Calculated properties

When an ordered monolayer of the carboxylic acid C7H5F9O2 (R-COOH → RCOO* + H*, R = 1H,1H,2H,2H-perfluorohexyl, H* on a surface anion) on pristine Cu₂O(111) (coverage 3.23 molecules nm⁻², 1 per surface cell) is calculated with r²SCAN+rVV10 on rev-vdW-DF2 geometries (remark: not checked against measurements; a non-stoichiometric surface may be more stable; protons moved, so the layer isn't quite the equation's product; includes a rearrangement of the surface), the grafting energy per molecule from the vapour onto the ungrafted surface (favourable when negative) is -2.15 eV.
We ran a collision-limit estimate on PBE0-D3(BJ) on the gas-phase reaction MgCl(SH) → MgCl + SH (remark: not checked against measurements) and found that its upper-limit estimate of log10(k_∞ / s⁻¹) at T = 200 °C is -20.2, its upper-limit estimate of log10(k_∞ / s⁻¹) at T = 300 °C is -13.8 and its upper-limit estimate of log10(k_∞ / s⁻¹) at T = 400 °C is -9.3.
We ran PBEsol (partly with r²SCAN force constants) + T-matrix and Boltzmann transport on a Pt atom occupying a Sn lattice site in cassiterite (SnO₂) (charge state 0, defect concentration 1×10²⁰ cm⁻³, orientational average) (remark: the same calculation in r2SCAN missed its lab check) and found that its lattice thermal conductivity (LTC) at T = 200 K is 53.2 W/(m K), its lattice thermal conductivity (LTC) at T = 400 K is 24.7 W/(m K) and its lattice thermal conductivity (LTC) at T = 600 K is 16.0 W/(m K).
When the O atom (of those within 4 Å) whose 1s level changes most at an O vacancy (charge 0) in InGaZnO₄ quenched into the amorphous state at 270 K ps⁻¹ is calculated with LAK with a full core hole on r²SCAN geometries (remark: such values missed their lab check; a learned potential made the glass; some sites aren't minima in HSE06; some sites include a lasting rearrangement of the glass), the O K-edge XAS leading-edge position at a cross section of 0.25 Mb, averaged across 16 absorbing sites, with 1 eV broadening and energies calibrated to the measured ZnO peak is 531.62 eV, the photon energy at which the O K-edge absorption cross-section rises to 0.25 Mb (lowest of 16 sites, 1 eV broadening, calibrated on the experimental ZnO peak) is 530.87 eV, the max E_onset of the O K edge (16 sites, σ_abs = 0.25 Mb, broadening 1 eV, aligned to exp. ZnO peak) is 532.34 eV, the 1σ dispersion in the onset position of the oxygen K absorption edge over 16 sites is 0.47 eV, the mean O K-edge centroid energy for 16 sites (528–548 eV window, 1 eV broadening, calibrated against the experimental ZnO peak) is 538.49 eV and the center of gravity of the O K-edge absorption spectrum between 528 and 548 eV (broadened by 1 eV, calibrated against the measured peak of ZnO, lowest of 16 sites) is 538.13 eV.
We ran DD-PBE0 on HSE06 geometries on the complex formed by a F atom occupying an O lattice site and a Mg atom occupying an In lattice site in bixbyite In₂O₃ (charge +1, spin 1/2, on the In site with 6 O at a mean 2.18 Å, about C1 symmetry, nucleus: O with 4 In at 2.14 to 2.30 Å, 2.7 Å from the atom with the most spin) and found that its isotropic ¹⁷O hyperfine constant A_iso is -11.8 MHz, its electron–nuclear dipolar coupling constant T for ¹⁷O (A∥ = A_iso + 2T) is -15.2 MHz, its e²qQ/h for ¹⁷O is -1.36 MHz and its Voronoi atomic spin population ρ is 0.085 electrons.
We ran DFT-PBEsol on adsorbed O* on the (111) facet of Ni (#225) (unreconstructed (557) vicinal, 12.0 Å wide terraces bounded by close-packed A steps (square microfacets), O in mid-terrace hcp hollows with 3 bonds to terrace Ni, adsorbates 7.3 Å apart parallel to the steps) and found that its atomic magnetic moment of oxygen is 0.1 μB.
We ran transition-state theory on r²SCAN-D4//PBE0-D3(BJ) on the gas-phase reaction AsF3 + H2O → AsF2(OH) + HF (remark: not checked against measurements; the barrier from the reactants' complex may be much higher) and found that its log10 of the pseudo-first-order rate coefficient (s⁻¹) at 200 °C under 100 Pa of the co-reactant is -4.2, its log10 of the pseudo-first-order rate coefficient (s⁻¹) at 300 °C under 100 Pa of the co-reactant is -3.0 and its log10 of the pseudo-first-order rate coefficient (s⁻¹) at 400 °C under 100 Pa of the co-reactant is -2.1.
When an MFM capacitor at 0 V (ferroelectric: tetragonal P4mm BaTiO₃ (001), both electrodes: Ir (001)) (17 cation planes thick, ending in TiO2, fcc Ir strained to fit the film, abrupt single-domain model) is calculated with PBEsol with a finer k-mesh on r²SCAN+rVV10 geometries (remark: the same calculation in r2SCAN+rVV10 missed its lab check; carriers spilled into the film in r2SCAN+rVV10, so barriers and fields reflect a pinned band edge, not the interface; includes any change in the interface's bonding), the electron barrier with polarization pointing away from the electrode minus that with it pointing toward the electrode is 0.48 eV.